C3H3O3F4 [C2/c] by r²SCAN → E_g (r2SCAN, no SOC) 5.27 eV
monoclinic LaTa2O5N [#4] by r²SCAN → E_g (r2SCAN, no SOC) 2.85 eV
monoclinic C8H6N3NaO2 [#15] by r²SCAN → E_g (r2SCAN, no SOC) 3.19 eV
YCuS2 [P21/c] by r²SCAN → E_g (r2SCAN, no SOC) 1.54 eV
tetragonal FrNaS [#129] by r²SCAN → E_g (r2SCAN, no SOC) 2.69 eV
LaMg2ZnP3 [P63/mmc] by r²SCAN → E_g (r2SCAN, no SOC) 0.80 eV
orthorhombic La5Ge3N9 [#41] by r²SCAN → E_g (r2SCAN, no SOC) 2.42 eV
monoclinic SrN2I2 [#12] by r²SCAN → E_g (r2SCAN, no SOC) 4.62 eV